First-principles data

* gaseous Si2HCl5, name: pentachlorodisilane: r2SCAN-D4//ωB97X-D3(BJ) (remark: not checked against measurements) vertical detachment energy of the anion 2.60 eV
* molybdenite (molybdenum disulfide) [P6_3/mmc], Fe-on-Mo substitution, atoms exchanged with reservoirs of the pure elements: rev-vdW-DF2 with HSE06 band edges (remark: not checked against measurements) ΔH_f (E_F = E_VBM + E_g/2) 3.06 eV, ground-state defect charge for E_F − E_V = E_g/2 0.00 e
* amorphous In-Ga-Zn oxide (In:Ga:Zn = 1:1:4), O atom (bonded to 2 In and 2 Zn; 3.51 Å from the defect) at an O vacancy (charge +2; the missing O was bonded to 2 In and 2 Zn; nearest metals Zn at 2.4 Å, In at 2.4 Å, In at 2.4 Å, Zn at 2.9 Å and Zn at 3.4 Å): r2SCAN meta-GGA (remark: such values missed their lab check; a learned potential made the glass) C_Q (e²qQ/h) of ¹⁷O 2.24 MHz, EFG tensor asymmetry 0.61
* gas-phase reaction Mo(EtCp)2H2 → Mo(EtCp)H2 + EtCp: r2SCAN-D4//PBE0-D3(BJ) (remark: not checked against measurements; a ground state's spin is unsure) BDE_298 462.1 kJ mol⁻¹